Calculations on CCHC adsorbed on Ru(0001) already carrying 3.9 CN adsorbates per square nanometre (supercell area of 1.02 nm²) with rev-vdW-DF2 (remark: the layer rearranges into a higher form than its reference, and a lower one may exist) yield a minimum bond length from adsorbed-species carbon to surface ruthenium of 1.98 Å, a r_max(C–C), adsorbate-internal bonds of 1.46 Å and a C–H bond length in the adsorbate of 1.10 Å.